First-principles data

compound  case  method  remark  ⁶⁷Zn Fermi contact coupling constant [MHz]  zinc-67 principal hyperfine parameter A of smallest magnitude [MHz]  intermediate-magnitude principal component of the zinc-67 hyperfine interaction [MHz]  principal ⁶⁷Zn HFCC (largest in magnitude) [MHz]
non-crystalline Ga-Zn oxide of metal composition Ga:Zn = 1:5  Zn atom (neighbours O at 1.93, 1.93 and 2.00 Å; nearest metal Ga at 2.83 Å; 2.03 Å from the defect) at an O vacancy (charge +1; the missing O was bonded to 1 Ga and 3 Zn; nearest metals Ga at 1.7 Å, Zn at 2.0 Å, Zn at 2.6 Å, Zn at 2.8 Å and Ga at 3.2 Å)  r²SCAN  not checked against measurements; a learned potential made the glass; the isotropic part lacks core polarization; this form is never the stable one in HSE06  101  91.0  94.0  117
non-crystalline Ga-Zn oxide of metal composition Ga:Zn = 1:2  Zn atom (neighbours O at 1.92, 1.95, 2.04 and 2.23 Å; nearest metal Zn at 2.87 Å; 5.14 Å from the defect) at an O vacancy holding one H (charge 0; as H on metal; the missing O was bonded to 1 Ga and 3 Zn; nearest metals Ga at 1.7 Å, Zn at 2.0 Å, Zn at 2.8 Å, Zn at 3.1 Å and Ga at 3.5 Å)  HSE06 on r²SCAN geometries  not checked against measurements; a learned potential made the glass; the structure isn't a minimum in HSE06; it may ionize in a larger cell; the isotropic part lacks core polarization; this form is never the stable one in HSE06  41.9  39.6  40.3  45.7
amorphous In-Zn oxide (In:Zn = 1:1)  Zn atom (neighbours O at 1.93 and 1.95 Å; nearest metal Zn at 2.69 Å; 3.19 Å from the defect) with the most spin in its sphere at an O vacancy holding one H (charge 0; as H on metal; the missing O was bonded to 1 In and 2 Zn; nearest metals Zn at 1.8 Å, Zn at 1.9 Å, In at 2.7 Å, Zn at 3.2 Å and Zn at 3.7 Å)  LAK on r²SCAN geometries  not checked against measurements; a learned potential made the glass; the isotropic part lacks core polarization; this form is never the stable one in HSE06  655  644  645  677